DFT results

amorphous phase of In-Ga-Zn-O with 1:3:2 cation stoichiometry, Ga atom (bonded to 4 O; 3.67 Å from the defect) at an O vacancy (charge 0; the missing O was bonded to 2 Ga and 1 Zn; nearest metals Ga at 1.6 Å, Ga at 1.7 Å, Zn at 1.8 Å, Ga at 3.7 Å and Zn at 3.9 Å) | LAK on r²SCAN geometries (remark: such values missed their lab check; a learned potential made the glass) | quadrupole coupling C_Q of ⁷¹Ga -18.6 MHz